DFT results

hexagonal ZnO (P6₃mc), WZ structure, constant hydrostatic P = 8 GPa, (0001)[11̄00] shear loading, other σij relaxed, stress and strain referenced to the unsheared crystal at P
functional: DFT-r2SCAN
shortest Zn-O distance (among the unstrained crystal's neighbours, at the highest stress): 1.93 Å
longest Zn-O distance (among the unstrained crystal's neighbours, at the highest stress): 2.01 Å

molybdenum cluster (n = 4) on a bare monoclinic-phase WO₃(001) substrate, most stable configuration found, no reaction with the surface
functional: r2SCAN+rVV10
remark: this method missed its lab check; an atom lies within the surface
energy per atom relative to the bulk metal: 1.75 eV
binding energy per atom against free atoms (positive if bound): 4.24 eV
energy to split into adsorbed clusters of 2 and 2 atoms: 0.34 eV

amorphous oxide with a metal composition of In:Ga:Zn = 2:3:1, Ga atom (bonded to 5 O; 2.96 Å from the defect) at interstitial H (charge +1; as a hydroxyl; nearest metals Ga at 2.3 Å, Zn at 2.5 Å, In at 2.6 Å, Ga at 3.0 Å and In at 3.2 Å)
functional: LAK on r2SCAN geometries
remark: such values missed their lab check; a learned potential made the glass
quadrupole coupling C_Q of ⁷¹Ga: 31.7 MHz

subsurface interstitial C under the Al-terminated γ-TiAl(110) surface, indices of the four-atom cell, 1.5 C atoms/nm², most stable site 2.15 to 5 Å deep
functional: rev-vdW-DF2
largest displacement of a host atom: 0.13 Å
strain energy of the host lattice: 0.18 eV

initially bare InP(110), after adsorbing 2.7 Br per nm², reaction 1/2 Br2(g) → Br(surface), 1.47 nm² cell
functional: RPBE//r2SCAN+rVV10
remark: r2SCAN+rVV10 missed its lab check on metals; a rebuilt layer, which a real surface needn't reach
mean reaction energy (from zero up to this coverage): -1.33 eV
mean reaction energy (from 1.4 per nm² up to this coverage): -1.62 eV

amorphous oxide with a metal composition of In:Ga:Zn = 1:2:1, Ga atom (bonded to 4 O; 3.69 Å from the defect) at an O vacancy (charge 0; the missing O was bonded to 1 In, 1 Ga and 1 Zn; nearest metals Ga at 1.7 Å, In at 1.8 Å, Zn at 1.9 Å, Ga at 3.7 Å and In at 4.0 Å)
functional: HSE06 on r2SCAN geometries
remark: such values missed their lab check; a learned potential made the glass
quadrupole coupling C_Q of ⁷¹Ga: 15.9 MHz

hydrogen interstitial near the heterointerface of an amorphous HfO₂ film on amorphous In₂O₃, within amorphous HfO₂, 3.4 Å off interface 1, attached to 1 O in charge state q = +1, to 2 Hf in charge state q = -1
functional: DFT-HSE06
remark: one site in one model; its depth differs with its charge
net spin moment (charge state +1): 0.00 μB
length of the H atom's shortest bond, to O (charge state +1): 0.982 Å
intrinsic atomic orbital (IAO) charge of the H atom (charge state +1): 0.37 e

α-cristobalite SiO₂(101) with a single-silanol density of 4.9 nm⁻², loss peak (mostly the O-H stretch of hydrogen-bonded OH bonded to Si; the lower in wavenumber of 2 such) in the infrared difference spectrum (after less before, reacting groups only, field normal to the surface, 20 cm-1 line width) of the step Hf-O-H* + AlMe3 → Hf-O-AlMe2* + CH4 (earlier: HfCl4 binds at O-H and loses Cl as HCl, then H2O replaces the grafted group's Cl with OH, releasing HCl (three times)), computational cell 1.6 nm² in area
functional: r2SCAN+rVV10
remark: not checked against measurements; the product may have lower forms
infrared intensity lost (per cell, as that of one line of the same height): 71 km/mol